Computed values

| Formula | Symmetry | Method | Absorption of a small sphere in water (400 to 700 nm) [μm²/μm³] | Absorption of a small sphere in water (700 to 1350 nm) [μm²/μm³] |
|---|---|---|---|---|
| Pd3AuTe8 | C2/m | r2SCAN+rVV10 | 14 | 2.4 |
| NiAuSi2 | P-3m1, trigonal | r²SCAN | 18 | 3.6 |
| Pd13S3 | Fd-3m, cubic | r²SCAN | 17 | 5.2 |
| Ba2LuO4 | I4/mmm, tetragonal | r²SCAN | 11 | 11 |
| Sc2HfN3 | P-3m1, trigonal | r²SCAN | 20 | 23 |
| tetragonal thorium diarsenide | - | r²SCAN | 14 | 7.8 |
| BaMgRhAl2 | P4/mmm, tetragonal | r²SCAN | 11 | 4.8 |
| Y3ZnAl2 | P4/mmm, tetragonal | r²SCAN | 13 | 3.1 |